Simulation summary

CdSiAs2 (R3m) (-2.4% biaxial strain in the (0001) plane) was studied in PET-MAD-S 1.6 (machine-learned potential), where its total energy per atom referenced to zero strain equals 9.091 meV per atom and its mean in-plane normal stress in the tension-positive convention equals -2.482 GPa.

Within LDA, 1T-HfSe2 (P-3m1) (+0.75% biaxial strain in the (0001) plane) is found to have a total energy per atom referenced to zero strain of 1.237 meV per atom and a mean in-plane normal stress in the tension-positive convention of 1.112 GPa.